DD-PBE0 on HSE06 geometries gives a substitutional Be impurity at the Si site complexed with a substitutional Mg impurity at the Si site in 4H-SiC (4H polytype, charge -1, spin 1/2, on the hexagonal site of Si and the hexagonal site of Si, about C1 symmetry, nucleus: C with 3 Si at 1.83 to 1.85 Å and 1 Mg at 2.12 Å, 3.38 Å from the atom with the most spin) (remark: may be spin-contaminated) an A$_{iso}$(¹³C) of 17.6 MHz, a b(¹³C) (where A∥ = a + 2b) of 13.7 MHz and a net unpaired spin inside the atomic Voronoi polyhedron of 0.139 electrons. PBEsol on HSE06 geometries gives a substitutional As atom complexed with a substitutional N atom in diamond (C) (charge +1, spin 1/2, about Cs symmetry, nucleus: C with 3 C at 1.48 to 1.49 Å, with the most spin) an A$_{iso}$(¹³C) of 120 MHz, a b(¹³C) (where A∥ = a + 2b) of 62.9 MHz and a net unpaired spin inside the atomic Voronoi polyhedron of 0.526 electrons.